Simulation summary

Calculations on Ta3NbO10 [Pm] (+4.5% biaxial strain in the (100) plane, other dimensions held) with PBEsol yield a strain-induced change in total energy of 87.48 meV per atom and an avg. in-plane stress (+ = tension) of 20.58 GPa.

Calculations on α-BeCl2 (+2.4% biaxial strain in the (001) plane) with r2SCAN+D3(BJ) yield a calculated E_gap of 7.19 eV.

Calculations on Ga4TeSeS2 [P3m1] with LDA yield a minimum optical phonon frequency ω_min at the Γ point (imaginary modes negative) of 16.28 cm⁻¹.

With PBE+D3(BJ), we obtain for Re2WTaTe8 [Pm] an average of the 8 shortest interatomic distances from the Ta site of 2.807 Å.